compound & symmetry & theory & remark & mixing energy relative to YSc5N6 and YAl5N6 in the C2/m structure [meV/atom] \\
\hline
YSc2Al3N6 & No. 8 & AM05 & doubtful: it includes the strain energy of another functional's geometry & 109.1 \\